compound, symmetry, system, theory, remark, result
interstitial H in amorphous Al-Sn-Zn oxide (Al:Sn:Zn = 1:2:4), -, "charge 0, with H bonded to Zn at 1.75 Å, Zn at 1.77 Å, and 2.38 Å from the nearest O", r2SCAN meta-GGA, a learned potential made the glass, QTAIM charge of H -0.20 e
titanium silicon carbide, P63/mmc, "bound H–vacancy pair, with the vacancy on the Ti site,, lowest in energy of the symmetry-distinct Ti sites, H–Ti coordination number 3, one Si atom shifted from Si site to Ti site", r2SCAN meta-GGA, -, QTAIM atomic charge q(H) -0.59 e; volume of the H atom's Bader basin 7.3 Å³